compound  space group  case  method  remark  surface energy [J/m2]
Li2SnTeO6  Pnn2  (1 0 2)-oriented surface  r²SCAN  may be polar  1.38
Mn2CoGe  Imm2  (0 1 0)-oriented surface  r²SCAN  -  1.53
CaAl2S4  Imma  (211) surface  r²SCAN  -  0.27
ZrTi2Ge  P4_2/n  (1 1 0)-oriented surface  r²SCAN  -  1.69
Mn2V3O8  P6_3mc  (0001)-oriented surface  r²SCAN  may be polar  0.99
Cd15Be8NbO24  P1  (101) surface  r²SCAN  -  0.68
RbZnP  P63/mmc  (0001) surface  r²SCAN  -  0.47
In4As3Se  Pm-3m  (1 1 0)-oriented surface  r2SCAN+rVV10  -  0.69